Relaxed structures from a DFT study of atomic Cl adsorbed on Si-terminated tetragonal MoSi2(112) precovered with 1.8 C6H6 per nm²

They can include metastable forms and reference structures, such as a clean host or a free molecule. Learned potentials proposed many of the starting structures, and made any amorphous part.

A slab (C18ClH18Mo32Si80), relaxed in rev-vdW-DF2 with the first 64 atoms held:
149
Lattice="12.8556 0 0 -0.0108 12.8556 0 0 0 25" pbc="T T F"
Si 0.033 0.033 6
Si 6.461 0.033 6
Si 3.244 3.247 6
Si 9.672 3.247 6
Si 0.028 6.461 6
Si 6.456 6.461 6
Si 3.239 9.675 6
Si 9.667 9.675 6
Si 4.03 0.817 6.673
Si 10.458 0.817 6.673
Si 0.814 4.031 6.673
Si 7.242 4.031 6.673
Si 4.025 7.245 6.673
Si 10.453 7.245 6.673
Si 0.808 10.459 6.673
Si 7.236 10.459 6.673
Mo 1.63 1.631 7.321
Mo 8.058 1.631 7.321
Mo 4.841 4.845 7.321
Mo 11.269 4.845 7.321
Mo 1.624 8.059 7.321
Mo 8.052 8.059 7.321
Mo 4.836 11.273 7.321
Mo 11.263 11.273 7.321
Si 5.657 2.445 7.968
Si 12.085 2.445 7.968
Si 2.44 5.659 7.968
Si 8.868 5.659 7.968
Si 5.652 8.873 7.968
Si 12.079 8.873 7.968
Si 2.435 12.087 7.968
Si 8.863 12.087 7.968
Si 0.015 0.015 8.641
Si 6.443 0.015 8.641
Si 3.226 3.229 8.641
Si 9.654 3.229 8.641
Si 0.01 6.443 8.641
Si 6.438 6.443 8.641
Si 3.221 9.657 8.641
Si 9.649 9.657 8.641
Mo 4.042 0.829 9.289
Mo 10.47 0.829 9.289
Mo 0.826 4.043 9.289
Mo 7.253 4.043 9.289
Mo 4.037 7.257 9.289
Mo 10.465 7.257 9.289
Mo 0.82 10.471 9.289
Mo 7.248 10.471 9.289
Si 1.642 1.643 9.937
Si 8.069 1.643 9.937
Si 4.853 4.857 9.937
Si 11.281 4.857 9.937
Si 1.636 8.071 9.937
Si 8.064 8.071 9.937
Si 4.847 11.285 9.937
Si 11.275 11.285 9.937
Si 5.639 2.427 10.609
Si 12.066 2.427 10.609
Si 2.422 5.641 10.609
Si 8.85 5.641 10.609
Si 5.633 8.855 10.609
Si 12.061 8.855 10.609
Si 2.417 12.069 10.609
Si 8.845 12.069 10.609
Mo 3.23 3.232 11.231
Mo 3.224 9.659 11.229
Mo 9.65 9.668 11.232
Mo 0.011 0.013 11.255
Mo 6.448 0.014 11.272
Mo 9.653 3.227 11.257
Mo 0.004 6.435 11.262
Mo 6.436 6.44 11.257
Si 10.446 0.817 11.847
Si 4.028 0.807 11.876
Si 0.805 4.035 11.874
Si 7.238 4.026 11.858
Si 4.029 7.237 11.875
Si 10.459 7.232 11.877
Si 0.803 10.459 11.874
Si 7.224 10.463 11.875
Si 4.846 4.863 12.724
Si 4.851 11.285 12.743
Si 11.286 11.267 12.701
Si 8.048 1.638 12.765
Si 1.644 1.653 12.758
Si 11.273 4.849 12.783
Si 1.637 8.066 12.75
Si 8.075 8.071 12.755
Mo 5.616 2.427 13.136
Mo 2.413 5.627 13.136
Mo 8.835 5.637 13.137
Mo 5.618 8.842 13.131
Mo 12.049 8.842 13.133
Mo 2.408 12.049 13.129
Mo 12.058 2.408 13.153
Mo 8.829 12.043 13.171
Si 3.302 3.308 13.826
Si 9.67 3.275 13.847
Si 3.302 9.727 13.811
Si 9.732 9.717 13.819
Si 6.458 0.053 13.88
Si 0.036 6.471 13.877
Si 6.45 6.499 13.866
Si 0.089 12.853 13.87
Si 10.523 0.681 14.284
Si 7.135 4.058 14.434
Si 3.8 0.903 14.48
Si 0.902 3.852 14.473
Si 3.822 7.32 14.482
Si 10.264 7.324 14.486
Si 0.916 10.214 14.482
Si 7.335 10.189 14.49
C 3.373 1.317 16.424
C 1.335 3.455 16.413
C 3.454 7.771 16.433
C 9.909 7.786 16.43
C 7.769 9.815 16.434
C 1.361 9.859 16.436
C 1.925 1.047 16.637
C 0.995 2.025 16.639
C 3.715 2.739 16.644
C 2.778 3.723 16.628
Cl 7.217 3.973 16.581
C 3.758 9.206 16.632
C 10.178 9.229 16.629
C 2.796 10.167 16.634
C 9.192 10.164 16.642
C 8.484 7.441 16.674
C 2.018 7.47 16.678
C 1.063 8.422 16.68
C 7.504 8.368 16.669
H 1.612 0.013 16.798
H 12.798 1.774 16.794
H 4.765 2.998 16.792
H 3.103 4.758 16.763
H 8.237 6.392 16.849
H 6.473 8.052 16.844
H 4.802 9.504 16.751
H 11.214 9.554 16.751
H 3.092 11.211 16.754
H 9.449 11.219 16.767
H 1.733 6.431 16.851
H 0.025 8.134 16.855
H 4.029 0.635 16.992
H 0.681 4.138 16.983
H 4.132 7.107 16.997
H 10.602 7.137 16.992
H 0.696 10.535 17.002
H 7.086 10.476 16.996

A slab (C18ClH18Mo32Si80), relaxed in rev-vdW-DF2 with the first 64 atoms held:
149
Lattice="12.8556 0 0 -0.0108 12.8556 0 0 0 25" pbc="T T F"
Si 0.033 0.033 6
Si 6.461 0.033 6
Si 3.244 3.247 6
Si 9.672 3.247 6
Si 0.028 6.461 6
Si 6.456 6.461 6
Si 3.239 9.675 6
Si 9.667 9.675 6
Si 4.03 0.817 6.673
Si 10.458 0.817 6.673
Si 0.814 4.031 6.673
Si 7.242 4.031 6.673
Si 4.025 7.245 6.673
Si 10.453 7.245 6.673
Si 0.808 10.459 6.673
Si 7.236 10.459 6.673
Mo 1.63 1.631 7.321
Mo 8.058 1.631 7.321
Mo 4.841 4.845 7.321
Mo 11.269 4.845 7.321
Mo 1.624 8.059 7.321
Mo 8.052 8.059 7.321
Mo 4.836 11.273 7.321
Mo 11.263 11.273 7.321
Si 5.657 2.445 7.968
Si 12.085 2.445 7.968
Si 2.44 5.659 7.968
Si 8.868 5.659 7.968
Si 5.652 8.873 7.968
Si 12.079 8.873 7.968
Si 2.435 12.087 7.968
Si 8.863 12.087 7.968
Si 0.015 0.015 8.641
Si 6.443 0.015 8.641
Si 3.226 3.229 8.641
Si 9.654 3.229 8.641
Si 0.01 6.443 8.641
Si 6.438 6.443 8.641
Si 3.221 9.657 8.641
Si 9.649 9.657 8.641
Mo 4.042 0.829 9.289
Mo 10.47 0.829 9.289
Mo 0.826 4.043 9.289
Mo 7.253 4.043 9.289
Mo 4.037 7.257 9.289
Mo 10.465 7.257 9.289
Mo 0.82 10.471 9.289
Mo 7.248 10.471 9.289
Si 1.642 1.643 9.937
Si 8.069 1.643 9.937
Si 4.853 4.857 9.937
Si 11.281 4.857 9.937
Si 1.636 8.071 9.937
Si 8.064 8.071 9.937
Si 4.847 11.285 9.937
Si 11.275 11.285 9.937
Si 5.639 2.427 10.609
Si 12.066 2.427 10.609
Si 2.422 5.641 10.609
Si 8.85 5.641 10.609
Si 5.633 8.855 10.609
Si 12.061 8.855 10.609
Si 2.417 12.069 10.609
Si 8.845 12.069 10.609
Mo 6.455 0.019 11.235
Mo 6.442 6.448 11.233
Mo 0.017 0.019 11.252
Mo 3.222 3.225 11.257
Mo 9.659 3.23 11.266
Mo 0.01 6.451 11.258
Mo 3.218 9.655 11.257
Mo 9.654 9.665 11.265
Si 10.462 0.796 11.843
Si 0.811 4.024 11.827
Si 0.796 10.461 11.846
Si 4.021 0.821 11.868
Si 7.239 4.032 11.874
Si 4.021 7.249 11.87
Si 10.453 7.23 11.86
Si 7.235 10.456 11.868
Si 8.049 1.658 12.695
Si 4.851 4.863 12.748
Si 1.639 8.045 12.744
Si 8.054 8.081 12.71
Si 4.844 11.292 12.745
Si 1.638 1.619 12.771
Si 11.263 4.854 12.768
Si 11.267 11.272 12.76
Mo 5.627 2.413 13.131
Mo 8.826 5.642 13.144
Mo 5.625 8.841 13.132
Mo 12.045 2.408 13.157
Mo 2.417 5.622 13.152
Mo 12.045 8.833 13.164
Mo 2.411 12.047 13.154
Mo 8.814 12.056 13.174
Si 6.499 0.099 13.818
Si 6.514 6.532 13.83
Si 0.029 0.03 13.854
Si 3.279 3.22 13.87
Si 9.622 3.316 13.878
Si 0.011 6.48 13.855
Si 3.297 9.642 13.874
Si 9.627 9.705 13.858
Si 10.273 0.907 14.288
Si 0.778 3.997 14.269
Si 0.867 10.319 14.29
Si 4.116 0.624 14.478
Si 6.96 4.144 14.485
Si 4.122 7.04 14.475
Si 10.227 7.354 14.457
Si 6.939 10.566 14.496
C 4.54 0.262 16.429
C 6.583 4.552 16.438
C 4.549 6.688 16.425
C 6.573 10.992 16.441
C 5.981 0.54 16.647
C 5.991 6.958 16.642
Cl 10.377 7.425 16.603
C 5.137 4.282 16.665
C 4.209 5.261 16.663
C 6.927 5.974 16.657
C 5.128 10.716 16.676
C 4.193 11.689 16.674
C 6.911 12.416 16.659
H 6.294 1.579 16.775
H 4.827 3.247 16.829
H 3.157 5.013 16.819
H 7.978 6.235 16.802
H 6.312 7.994 16.775
H 4.825 9.682 16.849
H 3.143 11.432 16.837
H 7.963 12.68 16.792
H 3.885 0.949 16.992
H 7.243 3.865 16.995
H 3.892 7.377 16.982
H 7.237 10.309 16.998
C 1.186 2.805 17.226
H 2.278 2.847 17.191
C 0.441 3.995 17.234
H 0.948 4.963 17.233
H 1.109 0.645 17.253
C 11.994 1.529 17.33
C 0.533 1.573 17.268
C 11.899 3.949 17.304
H 11.325 4.878 17.308
H 11.483 0.564 17.372
H 10.161 2.675 17.406
C 11.252 2.716 17.351

A slab (C18ClH18Mo32Si80), relaxed in rev-vdW-DF2 with the first 64 atoms held:
149
Lattice="12.8556 0 0 -0.0108 12.8556 0 0 0 25" pbc="T T F"
Si 0.033 0.033 6
Si 6.461 0.033 6
Si 3.244 3.247 6
Si 9.672 3.247 6
Si 0.028 6.461 6
Si 6.456 6.461 6
Si 3.239 9.675 6
Si 9.667 9.675 6
Si 4.03 0.817 6.673
Si 10.458 0.817 6.673
Si 0.814 4.031 6.673
Si 7.242 4.031 6.673
Si 4.025 7.245 6.673
Si 10.453 7.245 6.673
Si 0.808 10.459 6.673
Si 7.236 10.459 6.673
Mo 1.63 1.631 7.321
Mo 8.058 1.631 7.321
Mo 4.841 4.845 7.321
Mo 11.269 4.845 7.321
Mo 1.624 8.059 7.321
Mo 8.052 8.059 7.321
Mo 4.836 11.273 7.321
Mo 11.263 11.273 7.321
Si 5.657 2.445 7.968
Si 12.085 2.445 7.968
Si 2.44 5.659 7.968
Si 8.868 5.659 7.968
Si 5.652 8.873 7.968
Si 12.079 8.873 7.968
Si 2.435 12.087 7.968
Si 8.863 12.087 7.968
Si 0.015 0.015 8.641
Si 6.443 0.015 8.641
Si 3.226 3.229 8.641
Si 9.654 3.229 8.641
Si 0.01 6.443 8.641
Si 6.438 6.443 8.641
Si 3.221 9.657 8.641
Si 9.649 9.657 8.641
Mo 4.042 0.829 9.289
Mo 10.47 0.829 9.289
Mo 0.826 4.043 9.289
Mo 7.253 4.043 9.289
Mo 4.037 7.257 9.289
Mo 10.465 7.257 9.289
Mo 0.82 10.471 9.289
Mo 7.248 10.471 9.289
Si 1.642 1.643 9.937
Si 8.069 1.643 9.937
Si 4.853 4.857 9.937
Si 11.281 4.857 9.937
Si 1.636 8.071 9.937
Si 8.064 8.071 9.937
Si 4.847 11.285 9.937
Si 11.275 11.285 9.937
Si 5.639 2.427 10.609
Si 12.066 2.427 10.609
Si 2.422 5.641 10.609
Si 8.85 5.641 10.609
Si 5.633 8.855 10.609
Si 12.061 8.855 10.609
Si 2.417 12.069 10.609
Si 8.845 12.069 10.609
Mo 0.028 0.001 11.25
Mo 9.64 3.232 11.244
Mo 3.225 9.667 11.234
Mo 9.651 9.664 11.232
Mo 6.446 0.015 11.265
Mo 3.229 3.229 11.263
Mo 0.007 6.441 11.26
Mo 6.432 6.438 11.255
Si 4.012 0.816 11.852
Si 10.444 0.807 11.889
Si 0.815 4.033 11.862
Si 7.24 4.024 11.851
Si 4.026 7.231 11.877
Si 10.458 7.233 11.878
Si 0.799 10.46 11.875
Si 7.241 10.466 11.884
Si 8.076 8.071 12.747
Si 4.861 11.271 12.699
Si 11.283 11.281 12.715
Si 1.616 1.645 12.762
Si 8.059 1.639 12.769
Si 4.838 4.853 12.781
Si 11.271 4.85 12.769
Si 1.644 8.067 12.754
Mo 12.05 2.421 13.057
Mo 8.832 5.633 13.143
Mo 5.621 8.843 13.133
Mo 12.048 8.838 13.134
Mo 5.623 2.416 13.154
Mo 2.402 5.633 13.153
Mo 2.403 12.039 13.17
Mo 8.853 12.057 13.165
Si 9.707 3.258 13.847
Si 3.309 9.716 13.818
Si 9.745 9.735 13.823
Si 6.527 0.003 13.875
Si 0.051 0.054 13.853
Si 3.219 3.273 13.867
Si 0.016 6.483 13.877
Si 6.441 6.504 13.858
Si 4.086 0.687 14.293
Si 0.629 4.015 14.438
Si 7.133 4.07 14.419
Si 10.548 0.829 14.526
Si 3.819 7.327 14.489
Si 10.244 7.331 14.487
Si 0.923 10.163 14.493
Si 7.357 10.184 14.489
C 0.22 3.537 16.375
C 3.488 7.764 16.438
C 9.911 7.79 16.436
C 1.354 9.797 16.443
C 7.779 9.824 16.441
C 11.039 1.381 16.454
C 12.493 1.129 16.65
C 0.57 2.111 16.605
C 10.7 2.818 16.638
C 11.632 3.802 16.606
Cl 7.039 3.975 16.561
C 3.761 9.206 16.645
C 10.188 9.232 16.633
C 9.203 10.169 16.645
H 1.626 1.86 16.744
H 11.318 4.841 16.748
C 2.062 7.423 16.689
C 8.486 7.448 16.685
C 1.084 8.352 16.686
C 7.51 8.379 16.681
C 2.777 10.143 16.655
H 9.658 3.074 16.848
H 4.798 9.525 16.769
H 11.226 9.55 16.751
H 3.037 11.197 16.781
H 9.463 11.224 16.766
H 12.81 0.105 16.868
H 0.871 4.22 16.948
H 1.816 6.373 16.864
H 8.235 6.399 16.857
H 0.051 8.044 16.861
H 6.478 8.069 16.855
H 4.185 7.109 16.988
H 10.606 7.142 16.998
H 0.67 10.457 17.005
H 7.098 10.49 16.997
H 10.415 0.73 17.088

A slab (C18ClH18Mo32Si80), relaxed in rev-vdW-DF2 with the first 64 atoms held:
149
Lattice="12.8556 0 0 -0.0108 12.8556 0 0 0 25" pbc="T T F"
Si 0.033 0.033 6
Si 6.461 0.033 6
Si 3.244 3.247 6
Si 9.672 3.247 6
Si 0.028 6.461 6
Si 6.456 6.461 6
Si 3.239 9.675 6
Si 9.667 9.675 6
Si 4.03 0.817 6.673
Si 10.458 0.817 6.673
Si 0.814 4.031 6.673
Si 7.242 4.031 6.673
Si 4.025 7.245 6.673
Si 10.453 7.245 6.673
Si 0.808 10.459 6.673
Si 7.236 10.459 6.673
Mo 1.63 1.631 7.321
Mo 8.058 1.631 7.321
Mo 4.841 4.845 7.321
Mo 11.269 4.845 7.321
Mo 1.624 8.059 7.321
Mo 8.052 8.059 7.321
Mo 4.836 11.273 7.321
Mo 11.263 11.273 7.321
Si 5.657 2.445 7.968
Si 12.085 2.445 7.968
Si 2.44 5.659 7.968
Si 8.868 5.659 7.968
Si 5.652 8.873 7.968
Si 12.079 8.873 7.968
Si 2.435 12.087 7.968
Si 8.863 12.087 7.968
Si 0.015 0.015 8.641
Si 6.443 0.015 8.641
Si 3.226 3.229 8.641
Si 9.654 3.229 8.641
Si 0.01 6.443 8.641
Si 6.438 6.443 8.641
Si 3.221 9.657 8.641
Si 9.649 9.657 8.641
Mo 4.042 0.829 9.289
Mo 10.47 0.829 9.289
Mo 0.826 4.043 9.289
Mo 7.253 4.043 9.289
Mo 4.037 7.257 9.289
Mo 10.465 7.257 9.289
Mo 0.82 10.471 9.289
Mo 7.248 10.471 9.289
Si 1.642 1.643 9.937
Si 8.069 1.643 9.937
Si 4.853 4.857 9.937
Si 11.281 4.857 9.937
Si 1.636 8.071 9.937
Si 8.064 8.071 9.937
Si 4.847 11.285 9.937
Si 11.275 11.285 9.937
Si 5.639 2.427 10.609
Si 12.066 2.427 10.609
Si 2.422 5.641 10.609
Si 8.85 5.641 10.609
Si 5.633 8.855 10.609
Si 12.061 8.855 10.609
Si 2.417 12.069 10.609
Si 8.845 12.069 10.609
Mo 0.021 0.02 11.233
Mo 6.447 0.027 11.235
Mo 3.235 3.234 11.265
Mo 9.655 3.234 11.266
Mo 0.018 6.444 11.257
Mo 6.442 6.444 11.252
Mo 3.22 9.654 11.257
Mo 9.645 9.652 11.258
Si 7.22 4.036 11.843
Si 4.027 7.233 11.846
Si 10.45 7.238 11.827
Si 4.027 0.816 11.868
Si 10.459 0.815 11.874
Si 0.798 4.031 11.86
Si 0.812 10.455 11.87
Si 7.24 10.45 11.868
Si 1.652 1.634 12.71
Si 8.085 1.622 12.694
Si 1.61 8.073 12.745
Si 4.855 11.281 12.746
Si 11.282 11.283 12.747
Si 4.84 4.849 12.76
Si 11.278 4.84 12.774
Si 8.039 8.067 12.765
Mo 12.068 2.402 13.143
Mo 2.403 12.06 13.132
Mo 8.831 12.056 13.131
Mo 5.626 2.396 13.174
Mo 2.4 5.625 13.164
Mo 8.83 5.62 13.157
Mo 5.612 8.849 13.155
Mo 12.042 8.85 13.152
Si 0.105 0.091 13.83
Si 6.527 0.072 13.818
Si 3.273 3.207 13.858
Si 9.742 3.197 13.878
Si 0.043 6.446 13.855
Si 6.452 6.457 13.854
Si 3.207 9.731 13.874
Si 9.638 9.714 13.87
Si 7.334 3.843 14.287
Si 10.391 7.237 14.268
Si 3.889 7.3 14.29
Si 4.136 0.523 14.495
Si 10.573 0.533 14.485
Si 0.918 3.812 14.456
Si 7.04 10.547 14.478
Si 0.607 10.553 14.474
C 4.563 0.157 16.441
C 10.982 0.157 16.437
C 0.255 10.982 16.424
C 6.68 10.97 16.429
Cl 0.994 3.957 16.602
C 0.523 12.424 16.64
C 6.957 12.411 16.647
C 5.988 0.495 16.659
C 12.404 0.504 16.656
C 5.251 10.633 16.674
C 11.684 10.64 16.663
C 4.278 11.567 16.676
C 10.703 11.567 16.665
H 6.25 1.548 16.791
H 12.663 1.555 16.8
H 4.996 9.583 16.838
H 11.439 9.588 16.819
H 3.244 11.262 16.849
H 9.669 11.255 16.829
H 1.558 12.747 16.773
H 7.995 12.726 16.774
H 3.88 0.82 16.999
H 10.295 0.816 16.995
H 0.945 10.326 16.982
H 7.368 10.315 16.991
C 10.441 6.841 17.234
H 11.416 7.333 17.23
C 9.263 7.603 17.234
H 9.319 8.694 17.207
C 9.131 4.815 17.343
H 11.293 4.856 17.293
C 10.374 5.444 17.295
C 7.956 5.574 17.329
C 8.021 6.968 17.275
H 7.102 7.558 17.265
H 9.075 3.725 17.392
H 6.984 5.077 17.37

A slab (C18H18Mo32Si80), relaxed in rev-vdW-DF2 with the first 64 atoms held:
148
Lattice="12.8556 0 0 -0.0108 12.8556 0 0 0 25" pbc="T T F"
Si 0.033 0.033 6
Si 6.461 0.033 6
Si 3.244 3.247 6
Si 9.672 3.247 6
Si 0.028 6.461 6
Si 6.456 6.461 6
Si 3.239 9.675 6
Si 9.667 9.675 6
Si 4.03 0.817 6.673
Si 10.458 0.817 6.673
Si 0.814 4.031 6.673
Si 7.242 4.031 6.673
Si 4.025 7.245 6.673
Si 10.453 7.245 6.673
Si 0.808 10.459 6.673
Si 7.236 10.459 6.673
Mo 1.63 1.631 7.321
Mo 8.058 1.631 7.321
Mo 4.841 4.845 7.321
Mo 11.269 4.845 7.321
Mo 1.624 8.059 7.321
Mo 8.052 8.059 7.321
Mo 4.836 11.273 7.321
Mo 11.263 11.273 7.321
Si 5.657 2.445 7.968
Si 12.085 2.445 7.968
Si 2.44 5.659 7.968
Si 8.868 5.659 7.968
Si 5.652 8.873 7.968
Si 12.079 8.873 7.968
Si 2.435 12.087 7.968
Si 8.863 12.087 7.968
Si 0.015 0.015 8.641
Si 6.443 0.015 8.641
Si 3.226 3.229 8.641
Si 9.654 3.229 8.641
Si 0.01 6.443 8.641
Si 6.438 6.443 8.641
Si 3.221 9.657 8.641
Si 9.649 9.657 8.641
Mo 4.042 0.829 9.289
Mo 10.47 0.829 9.289
Mo 0.826 4.043 9.289
Mo 7.253 4.043 9.289
Mo 4.037 7.257 9.289
Mo 10.465 7.257 9.289
Mo 0.82 10.471 9.289
Mo 7.248 10.471 9.289
Si 1.642 1.643 9.937
Si 8.069 1.643 9.937
Si 4.853 4.857 9.937
Si 11.281 4.857 9.937
Si 1.636 8.071 9.937
Si 8.064 8.071 9.937
Si 4.847 11.285 9.937
Si 11.275 11.285 9.937
Si 5.639 2.427 10.609
Si 12.066 2.427 10.609
Si 2.422 5.641 10.609
Si 8.85 5.641 10.609
Si 5.633 8.855 10.609
Si 12.061 8.855 10.609
Si 2.417 12.069 10.609
Si 8.845 12.069 10.609
Mo 3.237 3.231 11.233
Mo 3.224 9.66 11.23
Mo 9.65 9.667 11.233
Mo 0.012 0.015 11.256
Mo 6.448 0.02 11.274
Mo 9.654 3.228 11.256
Mo 0.002 6.435 11.263
Mo 6.437 6.44 11.256
Si 10.442 0.821 11.849
Si 7.247 4.014 11.849
Si 4.031 0.805 11.872
Si 0.801 4.036 11.872
Si 4.027 7.24 11.873
Si 10.458 7.232 11.872
Si 0.803 10.461 11.873
Si 7.225 10.459 11.872
Si 4.834 4.869 12.698
Si 1.631 8.065 12.743
Si 11.288 11.266 12.701
Si 8.054 1.627 12.765
Si 1.641 1.653 12.753
Si 11.271 4.847 12.796
Si 8.075 8.071 12.754
Si 4.852 11.289 12.754
Mo 2.41 5.628 13.134
Mo 5.616 8.844 13.131
Mo 12.049 8.842 13.134
Mo 2.406 12.051 13.131
Mo 5.608 2.414 13.167
Mo 12.061 2.406 13.152
Mo 8.829 5.635 13.151
Mo 8.832 12.037 13.168
Si 3.287 3.308 13.817
Si 3.295 9.732 13.81
Si 9.729 9.716 13.816
Si 0.104 0 13.875
Si 6.455 0.026 13.884
Si 9.677 3.254 13.856
Si 0.033 6.466 13.88
Si 6.423 6.534 13.876
Si 10.549 0.646 14.289
Si 7.06 4.131 14.288
Si 3.773 0.905 14.486
Si 0.9 3.851 14.476
Si 3.785 7.345 14.48
Si 10.275 7.329 14.474
Si 0.905 10.225 14.481
Si 7.325 10.202 14.487
C 3.375 1.334 16.43
C 1.335 3.469 16.421
C 3.432 7.78 16.437
C 9.894 7.763 16.42
C 7.76 9.803 16.431
C 1.344 9.869 16.438
C 3.716 2.757 16.649
C 2.778 3.74 16.636
C 3.739 9.213 16.643
C 10.166 9.205 16.634
C 9.184 10.143 16.647
C 2.779 10.175 16.643
C 1.928 1.064 16.656
C 0.996 2.04 16.657
C 8.465 7.423 16.656
C 1.997 7.479 16.683
C 1.043 8.434 16.683
C 7.489 8.355 16.657
H 1.618 0.029 16.821
H 12.8 1.788 16.816
H 4.769 3.019 16.78
H 3.099 4.776 16.762
H 8.213 6.372 16.815
H 6.455 8.046 16.823
H 4.784 9.509 16.765
H 11.203 9.524 16.759
H 3.075 11.219 16.764
H 9.445 11.196 16.777
H 1.71 6.44 16.853
H 0.004 8.147 16.855
H 4.031 0.65 16.996
H 0.683 4.156 16.987
H 4.11 7.112 16.997
H 10.582 7.109 16.984
H 0.678 10.547 17
H 7.079 10.46 17
